Relaxed structures from a DFT study of Al substituting for Ru at the coincidence interface of RuAl(110) with O-terminated α-quartz SiO2(0001)

They can include metastable forms and reference structures, such as a clean host or a free molecule. Learned potentials proposed many of the starting structures, and made any amorphous part.

A periodic cell (Al67O72Ru65Si30), relaxed in r2SCAN with the first 38 atoms held:
234
Lattice="0 8.4365 0 -14.9137 0 0 -0.4803 -0.4658 24.4985" pbc="T T T"
Si -7.204 1.386 21.048
Si -12.244 1.448 21.085
Si -4.684 5.603 21.059
Si -9.737 5.685 21.062
Si -2.287 1.564 21.209
Si -14.626 5.866 21.15
O -5.94 1.934 21.897
O -3.353 5.96 21.913
O -13.342 0.714 22.037
O -10.944 1.733 22.004
O -10.786 4.905 22.041
O -5.75 5.009 22.131
O -13.321 6.007 22.081
O -8.534 6.11 22.073
O -8.107 0.61 22.187
O -1.005 1.626 22.215
O -3.445 1.168 22.319
O -0.766 5.387 22.341
Al -2.356 5.418 23.339
Al -5.171 1.172 23.378
Al -14.395 1.254 23.397
Ru -10.044 3.383 23.498
Ru -6.549 3.363 23.513
Al -11.093 0.989 23.643
Al -8.234 5.227 23.639
Al -11.251 5.661 23.627
Ru -9.485 7.542 23.556
Ru -12.856 7.611 23.581
Ru -3.693 7.573 23.608
Al -8.305 1.555 23.715
Ru -0.801 3.388 23.709
Al -14.129 5.356 23.68
Ru -6.838 7.683 23.672
Al -2.236 1.227 23.808
Ru -3.743 3.349 23.796
Al -5.337 5.646 23.759
Ru -0.823 7.485 23.801
Ru -12.723 3.238 23.884
Ru -6.243 1.716 1.101
Ru -12.244 1.816 1.052
Ru -3.241 5.91 1.111
Ru -9.244 5.957 1.14
Ru -0.343 6.009 1.143
Ru -9.262 1.727 1.183
Ru -0.244 1.702 1.195
Ru -3.338 1.761 1.184
Al -7.766 3.841 1.166
Al -4.844 3.867 1.246
Ru -12.215 5.926 1.177
Ru -6.302 5.965 1.179
Al -10.737 8.049 1.157
Al -4.76 8.054 1.2
Al -1.741 3.82 1.291
Al -13.817 3.895 1.321
Al -10.635 3.874 1.312
Al -13.647 8.061 1.259
Al -7.782 8.066 1.259
Al -1.863 8.106 1.273
Al -13.684 1.724 3.31
Al -10.757 1.741 3.308
Al -7.733 1.719 3.288
Al -4.816 1.74 3.301
Al -1.788 1.726 3.292
Ru -12.229 3.845 3.334
Ru -9.22 3.823 3.345
Ru -3.288 3.833 3.313
Ru -6.289 3.855 3.294
Al -10.718 5.94 3.315
Al -4.751 5.945 3.268
Al -13.726 5.958 3.308
Al -7.789 5.964 3.305
Al -1.798 5.955 3.308
Ru -6.263 8.05 3.319
Ru -12.198 8.051 3.309
Ru -9.266 8.068 3.318
Ru -3.304 8.065 3.309
Ru -0.292 8.06 3.301
Ru -0.302 3.838 3.369
Ru -12.237 1.709 5.448
Ru -6.264 1.732 5.426
Ru -3.291 1.733 5.389
Ru -0.28 1.74 5.408
Al -10.764 3.831 5.424
Al -7.713 3.838 5.431
Al -4.785 3.845 5.396
Al -1.815 3.839 5.439
Ru -12.225 5.948 5.446
Ru -0.305 5.938 5.419
Ru -6.256 5.954 5.391
Ru -3.275 5.955 5.404
Al -13.737 8.046 5.391
Al -10.716 8.053 5.446
Al -7.783 8.06 5.425
Al -4.769 8.063 5.42
Al -1.776 8.066 5.384
Ru -9.247 1.742 5.453
Al -13.676 3.84 5.458
Ru -9.244 5.927 5.458
Al -1.798 1.751 7.448
Al -10.777 1.713 7.532
Al -7.728 1.708 7.528
Al -4.737 1.744 7.535
Ru -0.278 3.835 7.509
Ru -3.334 3.855 7.517
Al -13.755 5.93 7.514
Al -10.727 5.941 7.53
Al -7.706 5.976 7.478
Al -4.754 5.97 7.462
Ru -12.251 8.043 7.53
Ru -6.264 8.079 7.509
Ru -3.226 8.066 7.485
Ru -0.308 8.052 7.513
Al -13.719 1.734 7.568
Ru -9.202 3.829 7.581
Ru -6.285 3.831 7.598
Al -1.79 5.95 7.566
Ru -12.139 3.828 7.679
Ru -9.301 8.057 7.681
Al -4.686 8.197 9.432
Al -1.819 3.974 9.456
Al -13.807 8.032 9.546
Ru -9.256 1.659 9.607
Al -13.855 3.797 9.605
Ru -12.276 5.924 9.632
Ru -6.191 5.945 9.602
Ru -9.124 6.004 9.598
Al -1.795 7.979 9.645
Ru -0.412 1.72 9.711
Ru -6.206 1.779 9.723
Al -4.736 3.821 9.691
Ru -7.845 3.869 9.702
Al -7.529 8.08 9.674
Ru -3.108 1.787 9.762
Ru -10.416 3.856 9.814
Ru -0.258 5.928 9.841
Ru -3.388 6.012 9.768
Ru -10.996 8.029 9.788
Ru -12.258 1.642 9.857
Al -7.782 1.848 11.536
Ru -12.174 3.55 11.457
Ru -9.271 7.878 11.458
Al -10.788 5.895 11.614
Al -4.869 6.735 11.617
Al -4.655 1.577 11.716
Al -1.928 5.713 11.749
Al -7.57 5.918 11.747
Al -14.089 1.23 11.828
Al -1.488 2.649 11.762
Al -13.545 6.021 11.865
Al -10.475 1.797 11.986
O -4.653 -0.029 12.657
O -2.278 4.04 12.674
O -14.51 -0.21 12.816
O -7.624 4.565 12.834
O -8.9 2.377 12.904
O -13.388 4.544 12.93
O -11.992 6.648 12.885
O -6.295 6.707 12.881
O -14.962 2.465 12.997
O -10.429 0.354 13.08
O -4.511 2.662 13.08
O -1.798 6.73 13.14
Si -8.407 3.636 13.832
Si -3.479 3.65 13.768
Si -0.816 7.783 13.814
Si -5.726 7.919 13.811
Si -14.073 3.489 13.941
Si -11.272 7.696 13.919
O -6.814 0.571 14.292
O -1.729 0.598 14.344
O -4.215 4.986 14.306
O -9.662 4.378 14.548
O -12.362 0.07 14.789
O -12.989 2.638 14.802
O -14.987 4.402 14.902
O -10.266 6.909 14.922
O -2.736 2.946 15.021
O -7.446 3.025 14.991
O -15.04 7.09 15.118
O -4.999 7.33 15.12
Si -7.092 1.568 15.572
Si -2.127 1.564 15.578
Si -9.704 5.579 15.644
Si -4.509 5.871 15.632
Si -12.369 1.416 15.679
Si -14.677 5.701 15.825
O -10.862 1.734 16.178
O -13.113 5.734 16.223
O -8.212 5.826 16.222
O -5.745 1.677 16.44
O -0.789 1.908 16.408
O -8.326 1.019 16.461
O -3.136 6.047 16.452
O -3.208 0.902 16.582
O -5.659 5.224 16.573
O -10.661 5.146 16.87
O -13.277 1.132 16.98
O -0.631 5.501 17.163
Si -9.718 1.301 17.251
Si -7.088 5.413 17.322
Si -4.57 1.148 17.411
Si -12.133 5.423 17.467
Si -14.749 1.366 17.581
Si -2.164 5.553 17.634
O -10.123 -0.068 18.024
O -4.988 -0.249 18.087
O -7.48 4.042 18.09
O -2.594 4.081 18.115
O -0.425 -0.014 18.169
O -12.655 4.109 18.245
O -9.563 2.499 18.324
O -7.002 6.586 18.432
O -12.1 6.681 18.482
O -4.358 2.228 18.599
O -14.677 2.465 18.762
O -2.225 6.594 18.871
Si -8.575 3.475 19.153
Si -6.032 7.63 19.186
Si -11.1 7.756 19.166
Si -3.536 3.442 19.251
Si -13.654 3.548 19.383
Si -1.255 7.772 19.386
O -6.893 0.399 19.81
O -11.963 0.525 19.793
O -4.523 4.562 19.834
O -9.357 4.715 19.82
O -14.529 4.751 20.005
O -2.192 0.439 20.081
O -7.917 2.66 20.369
O -10.292 7.039 20.363
O -5.228 6.967 20.402
O -2.607 2.958 20.492
O -15.127 7.239 20.495
O -12.816 2.869 20.571

A periodic cell (Al67O72Ru65Si30), relaxed in r2SCAN with the first 38 atoms held:
234
Lattice="0 8.4365 0 -14.9137 0 0 -0.4803 -0.4658 24.4985" pbc="T T T"
Si -7.204 1.386 21.048
Si -12.244 1.448 21.085
Si -4.684 5.603 21.059
Si -9.737 5.685 21.062
Si -2.287 1.564 21.209
Si -14.626 5.866 21.15
O -5.94 1.934 21.897
O -3.353 5.96 21.913
O -13.342 0.714 22.037
O -10.944 1.733 22.004
O -10.786 4.905 22.041
O -5.75 5.009 22.131
O -13.321 6.007 22.081
O -8.534 6.11 22.073
O -8.107 0.61 22.187
O -1.005 1.626 22.215
O -3.445 1.168 22.319
O -0.766 5.387 22.341
Al -2.356 5.418 23.339
Al -5.171 1.172 23.378
Al -14.395 1.254 23.397
Ru -10.044 3.383 23.498
Ru -6.549 3.363 23.513
Al -11.093 0.989 23.643
Al -8.234 5.227 23.639
Al -11.251 5.661 23.627
Ru -9.485 7.542 23.556
Ru -12.856 7.611 23.581
Ru -3.693 7.573 23.608
Al -8.305 1.555 23.715
Ru -0.801 3.388 23.709
Al -14.129 5.356 23.68
Ru -6.838 7.683 23.672
Al -2.236 1.227 23.808
Ru -3.743 3.349 23.796
Al -5.337 5.646 23.759
Ru -0.823 7.485 23.801
Ru -12.723 3.238 23.884
Ru -6.244 1.721 1.101
Ru -12.245 1.82 1.051
Ru -3.242 5.913 1.111
Ru -9.245 5.965 1.141
Ru -0.342 6.015 1.145
Ru -9.263 1.731 1.181
Ru -0.246 1.705 1.193
Ru -3.337 1.765 1.181
Al -7.769 3.847 1.162
Al -4.847 3.872 1.245
Ru -12.218 5.932 1.18
Ru -6.302 5.97 1.179
Al -10.74 8.053 1.161
Al -4.76 8.058 1.199
Al -1.739 3.825 1.291
Al -13.816 3.901 1.323
Al -10.637 3.882 1.313
Al -13.648 8.065 1.259
Al -7.78 8.071 1.26
Al -1.864 8.109 1.276
Al -13.696 1.737 3.305
Al -10.753 1.75 3.303
Al -7.738 1.725 3.284
Al -4.808 1.749 3.292
Al -1.791 1.732 3.295
Ru -9.218 3.838 3.341
Ru -3.29 3.841 3.305
Ru -12.229 3.853 3.341
Ru -6.296 3.862 3.291
Al -4.757 5.949 3.275
Al -13.723 5.963 3.319
Al -10.72 5.95 3.322
Al -7.79 5.975 3.31
Al -1.8 5.962 3.308
Ru -12.206 8.062 3.314
Ru -9.266 8.073 3.313
Ru -6.26 8.058 3.321
Ru -3.308 8.069 3.309
Ru -0.291 8.064 3.299
Ru -0.304 3.847 3.37
Ru -12.252 1.711 5.43
Ru -6.249 1.738 5.404
Ru -3.294 1.74 5.392
Ru -0.287 1.741 5.417
Ru -9.245 1.765 5.44
Al -1.824 3.845 5.426
Al -10.766 3.851 5.425
Al -7.721 3.851 5.431
Al -4.786 3.858 5.38
Ru -6.268 5.962 5.406
Ru -3.276 5.964 5.402
Ru -0.312 5.956 5.431
Al -13.754 8.053 5.404
Al -10.698 8.073 5.431
Al -7.787 8.075 5.426
Al -4.767 8.063 5.429
Al -1.779 8.076 5.38
Al -13.679 3.859 5.456
Ru -9.246 5.941 5.468
Ru -12.22 5.981 5.473
Al -10.815 1.753 7.447
Al -7.698 1.729 7.454
Al -4.741 1.741 7.538
Al -13.731 1.768 7.547
Al -1.804 1.76 7.458
Ru -0.308 3.849 7.502
Ru -3.349 3.86 7.505
Al -13.76 5.926 7.519
Al -7.738 5.998 7.503
Al -4.755 5.987 7.462
Ru -6.271 8.092 7.524
Ru -3.206 8.075 7.493
Ru -9.217 3.842 7.605
Ru -6.279 3.831 7.58
Al -10.721 5.967 7.56
Al -1.8 5.961 7.561
Ru -12.274 8.064 7.569
Ru -0.274 8.071 7.58
Ru -12.157 3.841 7.69
Ru -9.317 8.145 7.695
Al -1.846 3.955 9.448
Al -4.689 8.185 9.429
Al -9.335 1.538 9.582
Al -13.931 3.833 9.603
Ru -6.204 5.896 9.601
Ru -9.166 5.972 9.643
Ru -0.377 1.72 9.666
Ru -7.796 3.81 9.693
Al -4.723 3.808 9.69
Ru -12.296 5.832 9.668
Ru -13.63 8.013 9.693
Al -7.512 7.997 9.686
Al -1.782 8.007 9.681
Ru -12.275 1.773 9.804
Ru -6.25 1.766 9.751
Ru -3.133 1.774 9.763
Ru -3.39 6.011 9.762
Ru -0.298 5.953 9.783
Ru -11.047 8.008 9.787
Ru -10.409 3.785 9.877
Ru -9.307 8.021 11.443
Ru -12.245 3.557 11.474
Al -7.79 1.787 11.617
Al -10.802 5.898 11.614
Al -4.872 6.713 11.605
Al -4.62 1.555 11.72
Al -1.481 2.573 11.724
Al -1.951 5.656 11.725
Al -7.597 5.95 11.732
Al -14.057 1.092 11.775
Al -13.59 6.248 11.92
Al -10.549 1.881 12.103
O -4.627 -0.039 12.666
O -2.254 3.982 12.653
O -14.454 8.01 12.805
O -8.925 2.436 12.915
O -13.531 4.624 12.875
O -7.704 4.672 12.897
O -11.932 6.622 12.938
O -6.293 6.72 12.855
O -14.921 2.362 12.96
O -10.446 0.399 13.128
O -4.537 2.665 13.067
O -1.795 6.645 13.139
Si -3.464 3.614 13.749
Si -0.807 7.669 13.836
Si -5.715 7.911 13.804
Si -14.068 3.465 13.875
Si -8.427 3.677 13.866
Si -11.245 7.703 13.961
O -1.666 0.523 14.347
O -6.801 0.57 14.283
O -4.176 4.954 14.314
O -9.688 4.368 14.621
O -12.942 2.645 14.736
O -12.365 0.054 14.818
O -14.981 4.295 14.922
O -2.721 2.87 14.976
O -7.432 3.03 14.975
O -10.215 6.934 14.952
O -15.035 6.988 15.134
O -4.997 7.3 15.109
Si -2.106 1.507 15.561
Si -7.077 1.574 15.562
Si -4.483 5.851 15.629
Si -12.355 1.439 15.658
Si -9.682 5.597 15.685
Si -14.66 5.596 15.835
O -10.842 1.739 16.155
O -13.092 5.656 16.219
O -8.173 5.821 16.226
O -5.723 1.678 16.419
O -0.791 1.88 16.407
O -3.104 6.044 16.439
O -8.309 1.029 16.459
O -3.2 0.859 16.563
O -5.624 5.209 16.586
O -10.627 5.195 16.928
O -13.26 1.189 16.967
Si -9.708 1.307 17.241
O -0.609 5.435 17.179
Si -7.057 5.402 17.33
Si -4.556 1.137 17.396
Si -12.12 5.427 17.488
Si -14.733 1.377 17.58
Si -2.146 5.544 17.633
O -10.12 -0.059 18.016
O -4.99 -0.252 18.078
O -7.464 4.033 18.093
O -2.606 4.085 18.117
O -0.379 -0.01 18.181
O -9.559 2.507 18.312
O -12.615 4.117 18.289
O -6.986 6.574 18.441
O -12.127 6.714 18.466
O -4.342 2.218 18.583
O -14.673 2.487 18.749
O -2.198 6.604 18.852
Si -8.57 3.476 19.151
Si -6.024 7.63 19.188
Si -11.103 7.764 19.157
Si -3.542 3.439 19.251
Si -13.649 3.555 19.393
Si -1.235 7.78 19.384
O -6.889 0.396 19.811
O -11.957 0.539 19.787
O -4.532 4.555 19.835
O -9.347 4.716 19.822
O -14.532 4.757 20.002
O -2.18 0.446 20.071
O -10.302 7.03 20.349
O -7.92 2.655 20.366
O -5.213 6.972 20.4
O -2.614 2.958 20.493
O -15.124 7.243 20.504
O -12.832 2.868 20.588

A slab (Al66O72Ru66Si30, net moment 1.8 μB), relaxed in r2SCAN with the first 38 atoms held:
234
Lattice="0 8.4365 0 -14.9137 0 0 0 0 36.77" pbc="T T F"
Si -7.204 1.387 15.148
Si -12.244 1.449 15.185
Si -4.684 5.604 15.159
Si -9.737 5.685 15.162
Si -14.626 5.867 15.25
Si -2.287 1.564 15.309
O -5.94 1.934 15.997
O -3.353 5.96 16.013
O -13.342 0.715 16.137
O -10.944 1.733 16.104
O -10.786 4.905 16.141
O -5.749 5.01 16.232
O -13.32 6.007 16.181
O -8.534 6.11 16.173
O -8.107 0.611 16.287
O -1.005 1.626 16.315
O -3.445 1.168 16.419
O -0.766 5.388 16.441
Al -2.356 5.418 17.439
Al -5.171 1.172 17.478
Al -14.395 1.254 17.497
Ru -10.044 3.384 17.598
Ru -6.549 3.363 17.613
Al -11.093 0.989 17.742
Al -8.234 5.227 17.739
Al -11.251 5.662 17.727
Ru -9.485 7.543 17.656
Ru -12.856 7.611 17.681
Ru -3.692 7.573 17.708
Al -8.305 1.555 17.814
Ru -0.801 3.389 17.809
Al -14.128 5.356 17.78
Ru -6.838 7.683 17.772
Al -2.236 1.227 17.909
Ru -3.743 3.349 17.896
Al -5.337 5.646 17.859
Ru -0.823 7.485 17.901
Ru -12.723 3.238 17.984
O -13.853 2.835 6.517
O -3.941 2.791 6.519
O -1.363 6.99 6.503
O -8.908 2.72 6.585
O -11.406 6.954 6.597
O -6.421 6.982 6.591
O -14.809 1.981 7.497
O -2.321 6.217 7.548
O -4.863 2.013 7.593
O -12.311 6.101 7.624
O -9.785 1.904 7.667
O -7.322 6.192 7.674
Si -13.896 3.187 8.094
Si -8.886 3.175 8.136
Si -3.904 3.238 8.072
Si -6.386 7.438 8.142
Si -1.37 7.436 8.057
Si -11.424 7.353 8.165
O -2.025 0.364 8.551
O -9.603 4.501 8.649
O -4.529 4.608 8.584
O -12.161 0.228 8.694
O -7.047 0.355 8.651
O -14.597 4.504 8.655
O -2.671 2.874 9.044
O -12.682 2.797 9.082
O -7.62 2.883 9.099
O -10.179 7.027 9.14
O -5.139 7.107 9.111
O -0.158 7.072 9.057
Si -2.125 1.497 9.686
Si -14.579 5.691 9.74
Si -4.607 5.716 9.747
Si -12.165 1.428 9.769
Si -7.102 1.506 9.776
Si -9.632 5.643 9.783
O -10.678 1.66 10.345
O -13.098 5.895 10.348
O -5.65 1.749 10.448
O -0.685 1.806 10.355
O -8.162 5.869 10.412
O -3.163 5.987 10.425
O -3.144 0.979 10.833
O -8.155 1.052 10.917
O -5.642 5.191 10.876
O -13.167 1.051 10.993
O -10.642 5.183 10.966
O -0.663 5.324 10.961
Si -4.582 1.188 11.531
Si -9.639 1.251 11.515
Si -7.1 5.386 11.538
Si -14.644 1.338 11.578
Si -12.115 5.461 11.561
Si -2.138 5.507 11.582
O -5.075 8.215 12.142
O -0.336 0.001 12.244
O -7.547 3.987 12.211
O -2.607 4.08 12.176
O -10.073 8.299 12.212
O -12.645 4.134 12.306
O -9.653 2.456 12.591
O -12.094 6.667 12.631
O -4.421 2.253 12.74
O -14.619 2.487 12.718
O -7.03 6.534 12.672
O -2.111 6.601 12.782
Si -8.616 3.459 13.311
Si -3.535 3.455 13.337
Si -6.04 7.633 13.307
Si -11.106 7.738 13.32
Si -13.642 3.555 13.438
Si -1.216 7.783 13.425
O -6.903 0.407 13.914
O -11.974 0.524 13.895
O -4.506 4.581 13.928
O -9.375 4.741 13.912
O -14.522 4.741 14.098
O -2.161 0.431 14.164
O -7.919 2.688 14.528
O -5.181 6.996 14.502
O -10.32 7.053 14.541
O -12.828 2.853 14.633
O -2.597 2.951 14.567
O -0.22 7.221 14.565
Ru -12.732 1.354 19.647
Ru -6.72 1.249 19.701
Ru -3.725 5.443 19.714
Ru -9.724 5.492 19.737
Ru -0.831 5.543 19.742
Ru -0.733 1.232 19.794
Ru -9.741 1.259 19.776
Ru -3.823 1.291 19.784
Al -8.246 3.376 19.76
Al -5.326 3.401 19.848
Ru -12.699 5.441 19.759
Ru -6.782 5.498 19.777
Al -11.221 7.583 19.754
Al -5.24 7.584 19.803
Al -14.32 3.423 19.93
Al -11.103 3.402 19.913
Al -2.23 3.352 19.894
Al -14.137 7.593 19.855
Al -8.26 7.599 19.858
Al -2.347 7.638 19.881
Al -8.214 1.249 21.873
Al -14.184 1.266 21.913
Al -11.24 1.277 21.889
Al -5.291 1.276 21.911
Al -2.284 1.257 21.895
Ru -12.711 3.38 21.925
Ru -9.695 3.365 21.942
Ru -6.78 3.383 21.896
Ru -3.778 3.369 21.919
Al -14.217 5.49 21.892
Al -11.205 5.478 21.897
Al -8.257 5.503 21.901
Al -5.248 5.475 21.874
Al -2.292 5.492 21.915
Ru -12.693 7.592 21.895
Ru -9.747 7.602 21.91
Ru -6.741 7.587 21.925
Ru -3.793 7.595 21.925
Ru -0.779 7.593 21.912
Ru -0.798 3.374 21.972
Ru -12.718 1.243 24.025
Ru -9.724 1.28 24.013
Ru -6.759 1.264 24.023
Ru -3.774 1.264 24.012
Ru -0.787 1.263 24.013
Al -14.165 3.373 24.037
Al -11.241 3.374 24.023
Al -8.212 3.378 24.045
Al -5.293 3.372 24.003
Al -2.298 3.375 24.038
Ru -12.723 5.503 24.018
Ru -9.728 5.468 24.027
Ru -6.745 5.487 24.011
Ru -3.783 5.487 24.016
Ru -0.785 5.486 24.014
Al -14.221 7.592 24.022
Al -11.212 7.592 24.023
Al -8.263 7.591 24.034
Al -5.26 7.596 24.049
Al -2.269 7.591 24.023
Al -11.222 1.267 26.037
Al -11.233 5.483 26.037
Al -8.234 1.235 26.091
Al -14.231 1.286 26.1
Al -5.257 1.258 26.125
Al -2.274 1.256 26.105
Ru -3.826 3.375 26.095
Ru -0.758 3.376 26.111
Al -14.226 5.463 26.099
Al -8.224 5.515 26.086
Al -5.261 5.492 26.128
Al -2.276 5.493 26.105
Ru -3.734 7.592 26.138
Ru -9.685 3.377 26.234
Ru -6.812 3.374 26.207
Ru -12.773 7.594 26.241
Ru -9.828 7.591 26.244
Ru -6.755 7.594 26.151
Ru -0.734 7.592 26.202
Ru -12.63 3.372 26.252
Al -2.304 3.374 27.986
Ru -9.781 1.193 28.14
Ru -12.676 1.336 28.14
Ru -12.678 5.413 28.141
Ru -9.78 5.556 28.136
Al -14.324 3.373 28.242
Al -5.25 3.375 28.187
Al -8.149 7.594 28.233
Al -5.225 7.593 28.156
Ru -6.759 1.288 28.259
Ru -3.733 1.267 28.325
Ru -0.809 1.254 28.286
Ru -6.76 5.464 28.26
Ru -3.734 5.481 28.327
Ru -0.807 5.494 28.286
Al -2.248 7.592 28.254
Ru -8.394 3.374 28.438
Ru -14.087 7.593 28.446
Ru -10.966 3.376 28.476
Ru -11.497 7.591 28.479
Al -5.268 1.248 30.134
Al -5.27 5.499 30.134
Al -14.124 1.199 30.155
Al -8.342 1.36 30.163
Al -2.225 1.978 30.223
Ru -12.749 3.372 30.213
Al -2.224 4.769 30.221
Al -8.345 5.387 30.161
Al -14.124 5.545 30.156
Ru -9.694 7.592 30.208
Al -11.228 1.262 30.27
Al -11.228 5.485 30.271

A slab (Al67O72Ru65Si30, net moment 3.4 μB), relaxed in r2SCAN with the first 38 atoms held:
234
Lattice="0 8.4365 0 -14.9137 0 0 0 0 36.77" pbc="T T F"
Si -7.204 1.386 15.148
Si -12.244 1.448 15.185
Si -4.684 5.603 15.159
Si -9.737 5.685 15.162
Si -14.626 5.866 15.25
Si -2.287 1.564 15.309
O -5.94 1.934 15.997
O -3.353 5.96 16.013
O -13.342 0.714 16.137
O -10.944 1.733 16.104
O -10.786 4.905 16.141
O -5.75 5.009 16.231
O -13.321 6.007 16.181
O -8.534 6.11 16.173
O -8.107 0.61 16.287
O -1.005 1.626 16.315
O -3.445 1.168 16.419
O -0.766 5.387 16.441
Al -2.356 5.418 17.439
Al -5.171 1.172 17.478
Al -14.395 1.254 17.497
Ru -10.044 3.383 17.598
Ru -6.549 3.363 17.613
Al -11.093 0.989 17.743
Al -8.234 5.227 17.739
Al -11.251 5.661 17.727
Ru -9.485 7.542 17.656
Ru -12.856 7.611 17.681
Ru -3.693 7.573 17.708
Al -8.305 1.555 17.815
Ru -0.801 3.388 17.809
Al -14.129 5.356 17.78
Ru -6.838 7.683 17.772
Al -2.236 1.227 17.909
Ru -3.743 3.349 17.896
Al -5.337 5.646 17.859
Ru -0.823 7.485 17.901
Ru -12.723 3.238 17.984
O -13.851 2.838 6.516
O -3.94 2.79 6.52
O -1.363 6.989 6.504
O -8.907 2.719 6.586
O -11.407 6.955 6.597
O -6.419 6.984 6.591
O -14.807 1.983 7.496
O -4.861 2.014 7.595
O -12.311 6.102 7.625
O -2.321 6.218 7.551
O -9.785 1.904 7.669
O -7.321 6.194 7.673
Si -13.894 3.189 8.094
Si -8.885 3.176 8.137
Si -3.903 3.24 8.072
Si -6.386 7.44 8.142
Si -1.37 7.437 8.057
Si -11.424 7.354 8.165
O -2.024 0.366 8.549
O -9.603 4.503 8.648
O -4.53 4.609 8.582
O -12.162 0.229 8.693
O -7.047 0.357 8.651
O -14.597 4.505 8.655
O -2.671 2.877 9.045
O -12.681 2.799 9.082
O -7.62 2.885 9.101
O -10.179 7.028 9.141
O -5.139 7.108 9.112
O -0.158 7.074 9.058
Si -2.125 1.498 9.686
Si -14.579 5.692 9.739
Si -4.608 5.717 9.746
Si -12.166 1.428 9.768
Si -7.102 1.506 9.776
Si -9.632 5.644 9.783
O -10.678 1.659 10.346
O -13.098 5.897 10.348
O -0.686 1.807 10.356
O -8.163 5.87 10.413
O -3.164 5.987 10.425
O -5.651 1.75 10.45
O -3.145 0.978 10.83
O -8.156 1.051 10.916
O -5.642 5.191 10.874
O -13.168 1.053 10.991
O -10.643 5.183 10.966
O -0.664 5.326 10.96
Si -4.581 1.187 11.531
Si -9.639 1.252 11.515
Si -7.1 5.387 11.538
Si -14.644 1.339 11.578
Si -12.116 5.462 11.56
Si -2.138 5.508 11.582
O -5.073 8.215 12.143
O -0.334 0.001 12.245
O -7.546 3.987 12.212
O -2.606 4.081 12.176
O -10.071 8.3 12.213
O -12.646 4.135 12.306
O -9.653 2.457 12.59
O -12.093 6.668 12.631
O -4.419 2.253 12.74
O -14.619 2.487 12.718
O -7.029 6.535 12.671
O -2.111 6.603 12.781
Si -8.616 3.459 13.312
Si -3.534 3.455 13.337
Si -6.039 7.633 13.307
Si -11.106 7.739 13.32
Si -13.642 3.555 13.438
Si -1.216 7.783 13.425
O -6.902 0.408 13.913
O -11.974 0.524 13.895
O -4.505 4.581 13.928
O -9.375 4.741 13.912
O -14.522 4.74 14.098
O -2.16 0.431 14.164
O -7.92 2.687 14.529
O -5.181 6.995 14.503
O -10.321 7.054 14.541
O -12.827 2.853 14.633
O -2.597 2.951 14.567
O -0.221 7.22 14.566
Ru -6.72 1.247 19.702
Ru -12.732 1.351 19.65
Ru -3.725 5.443 19.715
Ru -9.726 5.493 19.738
Ru -0.83 5.542 19.742
Ru -0.731 1.232 19.795
Ru -9.742 1.258 19.776
Ru -3.823 1.29 19.784
Al -8.247 3.376 19.759
Al -5.327 3.401 19.846
Ru -12.699 5.442 19.761
Ru -6.783 5.499 19.777
Al -11.223 7.583 19.752
Al -5.239 7.584 19.801
Al -14.316 3.422 19.931
Al -11.106 3.402 19.912
Al -2.229 3.351 19.892
Al -14.138 7.593 19.857
Al -8.26 7.599 19.855
Al -2.346 7.637 19.881
Al -14.179 1.265 21.919
Al -11.242 1.277 21.893
Al -8.216 1.25 21.872
Al -5.294 1.274 21.91
Al -2.283 1.257 21.893
Ru -12.709 3.38 21.931
Ru -9.7 3.364 21.943
Ru -6.781 3.382 21.895
Ru -3.777 3.368 21.914
Al -14.212 5.49 21.898
Al -11.206 5.476 21.901
Al -8.26 5.5 21.9
Al -5.25 5.474 21.872
Al -2.29 5.49 21.912
Ru -12.692 7.59 21.896
Ru -9.748 7.602 21.904
Ru -6.743 7.586 21.92
Ru -3.793 7.594 21.925
Ru -0.78 7.592 21.915
Ru -0.794 3.373 21.971
Ru -12.709 1.245 24.04
Ru -9.728 1.264 24.014
Ru -6.765 1.256 24.019
Ru -3.775 1.262 24.006
Ru -0.788 1.26 24.011
Al -14.167 3.372 24.037
Al -11.231 3.374 24.04
Al -8.219 3.378 24.029
Al -5.292 3.37 23.992
Al -2.293 3.374 24.029
Ru -12.714 5.499 24.032
Ru -9.731 5.484 24.027
Ru -6.75 5.494 24.006
Ru -3.784 5.487 24.01
Ru -0.785 5.487 24.012
Al -14.218 7.591 24.022
Al -11.215 7.591 24.021
Al -8.264 7.59 24.035
Al -5.265 7.596 24.047
Al -2.272 7.59 24.026
Al -14.236 1.282 26.099
Al -11.198 1.269 26.101
Al -8.258 1.254 26.113
Al -5.258 1.25 26.127
Al -2.275 1.253 26.1
Ru -9.716 3.375 26.144
Ru -6.757 3.372 26.13
Ru -3.809 3.374 26.075
Ru -0.76 3.375 26.109
Al -14.231 5.464 26.099
Al -11.209 5.477 26.1
Al -8.248 5.492 26.108
Al -5.262 5.496 26.129
Al -2.276 5.494 26.101
Ru -6.766 7.592 26.139
Ru -3.744 7.592 26.138
Ru -12.775 7.593 26.205
Ru -9.832 7.589 26.236
Ru -0.739 7.59 26.208
Ru -12.651 3.371 26.262
Al -2.314 3.373 27.983
Ru -12.724 1.323 28.156
Al -8.237 3.373 28.238
Al -5.225 3.373 28.154
Ru -12.726 5.422 28.157
Al -8.235 7.593 28.175
Al -5.26 7.593 28.159
Ru -9.734 1.27 28.261
Ru -6.771 1.287 28.286
Ru -3.739 1.26 28.316
Ru -0.82 1.253 28.28
Al -14.339 3.372 28.253
Ru -9.733 5.478 28.258
Ru -6.772 5.46 28.286
Ru -3.741 5.486 28.315
Ru -0.819 5.492 28.284
Al -2.256 7.59 28.259
Ru -11.042 3.375 28.448
Ru -14.087 7.592 28.431
Ru -11.472 7.589 28.432
Al -5.262 1.271 30.135
Al -5.263 5.475 30.135
Al -14.172 1.202 30.168
Al -2.244 1.972 30.221
Al -2.249 4.773 30.22
Al -14.17 5.542 30.17
Al -8.144 0.835 30.263
Al -11.272 1.303 30.28
Ru -12.816 3.372 30.255
Al -11.272 5.443 30.281
Al -8.144 5.911 30.263
Ru -9.866 7.591 30.327
